transition-state theory on rev-vdW-DF2 on r²SCAN+rVV10 geometries predicts that a lone CH₄ molecule on substrate-free graphene with a C6 ring vacancy whose 6 perimeter carbon sites are occupied by oxygen (remark: not checked against measurements; rough, by a factor of ten or more; no tunnelling) has a log10 of the rate of crossing the barrier through the sheet in s⁻¹ (per opening, from the gas at 1 bar, 25 °C) of -9.6 and a log10 of the rate of crossing the barrier through the sheet in s⁻¹ (per opening, from the gas at 1 bar, 400 °C) of -0.7.
transition-state theory on RPBE-D3(0) on r²SCAN+rVV10 geometries gives one HF molecule on free-standing monolayer h-BN with a six-atom hole (one ring) whose 6 rim atoms each carry one H (remark: not checked against measurements; rough, by a factor of ten or more; no tunnelling) a log10 of the rate of crossing the barrier through the sheet in s⁻¹ (per opening, from the gas at 1 bar, 25 °C) of -2.2 and a log10 of the rate of crossing the barrier through the sheet in s⁻¹ (per opening, from the gas at 1 bar, 400 °C) of 1.9.